First-principles data

1. HfO2: polar orthorhombic HfO2 with 1 C, 1 Ti and 1 H added, and 1 Hf removed, in charge state +1, structure 0cb4e2: r2SCAN meta-GGA energy referenced to the starting point -2.23 eV
2. Si: silicon with 3 As added and 2 Si removed, in charge state +2, structure 1c9b72: PBEsol energy referenced to the starting point -0.83 eV